Simulation summary

Q: What does PBEsol with the coupling to phonons give for ThPd2B2C in I4/mmm?
A: The electronic heat capacity coefficient γ_el is 16.33 mJ/(mol K²).

Task: estimate the GW (G0W0@r²SCAN) result for Tl2SrHfS4 in C2/c (start: r²SCAN).
Answer: calculated VBM–CBM gap 2.5 eV

Q: What does DFT (r2SCAN) give for Mg2Cu2GeSi in P4/nmm?
A: The resistivity ρ at 300 K is 8 micro-ohm cm.

Q: What does r²SCAN, for the best-conducting or the mean polarisation give for SbP in R3m?
A: The energy of the lowest-lying plasmon mode for the most conducting or the mean polarization is 17.52 eV.

Q: What does r²SCAN+rVV10 give for Li2BC in R-3m?
A: The total magnetic moment per atom is 0.0 μB/atom.

Task: estimate the r²SCAN+rVV10 result for ZrHg3 in Pm-3m.
Answer: formation energy -0.2 eV atom⁻¹

Task: estimate the hybrid DFT (HSE06) result for CuBr-IV in P4/nmm.
Answer: calculated VBM–CBM gap 2.5 eV
As measured, CuBr (zinc blende, F-43m) has a band gap of 3.05 eV (298 K).

Q: What does hybrid DFT (HSE06) give for inverse spinel magnesium orthostannate in Imma?
A: The volume is 12 Å^3/atom.